{"formula": "4H-SiC", "case": "complex formed by antisite C on the Si sublattice and a vacant Si site (C_Si–Va_Si), 4H polytype, charge -2, spin 1, on the hexagonal site of Si and the quasi-cubic site of Si, about C1 symmetry, nucleus: C with 4 Si at 1.87 to 1.90 Å, 2.92 Å from the atom with the most spin, mean of 2 alike", "xc": "HSE", "A(¹³C) principal value (smallest in magnitude) [MHz]": 8.73, "intermediate-magnitude principal value of the ¹³C hyperfine tensor [MHz]": 8.80, "principal ¹³C hyperfine coupling constant of largest magnitude [MHz]": 14.0, "part of the ¹³C hyperfine constant a_iso due to core-electron spin polarization [MHz]": -1.50}
{"formula": "C", "sg": "Fd-3m, no. 227", "case": "substitutional Mg dopant (Mg_C), charge -1, spin 1/2, about C3v symmetry, nucleus: C with 3 C at 1.48 to 1.49 Å and 1 Mg at 1.88 Å, with the most spin", "xc": "HSE", "A(¹³C) principal value (smallest in magnitude) [MHz]": 15.2, "intermediate-magnitude principal value of the ¹³C hyperfine tensor [MHz]": 15.2, "principal ¹³C hyperfine coupling constant of largest magnitude [MHz]": 208, "part of the ¹³C hyperfine constant a_iso due to core-electron spin polarization [MHz]": -76.5}